Formula, Space group, Method, "E_mix (ref. AlSb and AlP, both F-43m) [meV per atom]"
Al4SbP3, "P-43m, cubic", PBE, 66.29